First-principles data

Formula & Symmetry & Case & Method & Remark & Result \\
\hline
Sr$_{2}$GaNbO$_{6}$ & I4/m & - & hybrid DFT (HSE06) & - & E$_{form}$ -2.8 eV atom⁻¹ \\
Ca$_{4}$As$_{2}$HBr & R-3m & R-3m order with 20% unlike pairs & DFT-PBEsol & doubtful: the cell's symmetry or starting geometry may have kept it from a lower structure & energy relative to the R-3m ordering with 40% unlike pairs 213.1 meV atom⁻¹ \\